formula & system & theory & remark & energy change on adsorption of the intact molecule (negative if bound) [eV] \\
\hline
a-SiO$_2$ with an OH site density of 4.1 sites/nm² & tris(tert-butoxy)(hydroxy)silane adsorbed, supercell area of 1.45 nm² & optB88-vdW//r²SCAN+rVV10 & not checked against measurements; one patch of a glass that a learned potential made; the slab has a lower form & -1.87 \\